Calculated properties

a-HfO2 slab with 6.7 surface OH per nm², reaction Hthd → thd* + H* (by O-H scission; Hthd = 2,2,6,6-tetramethyl-3,5-heptanedione (enol)), lateral cell area: 2.39 nm² by optB88-vdW//r2SCAN+rVV10 (remark: r2SCAN+rVV10 missed its lab check on barriers; a lower path may exist; an unconfirmed saddle; one patch of a glass that a learned potential made; other bonds change too) -> surface reaction barrier starting from the adsorbed state 0.00 eV, ΔE_TS (vs. separated reactants) -1.72 eV
2×1-reconstructed Ge(100) with both atoms of each dimer terminated by one H apiece, reaction Ge-H* + BuSH → Ge-SBu* + H2 (BuSH = butanethiol), lateral cell area: 1.28 nm² by r2SCAN+rVV10 (remark: this method missed its lab check on barriers) -> surface reaction barrier starting from the adsorbed state 1.67 eV, ΔE_TS (vs. separated reactants) 1.28 eV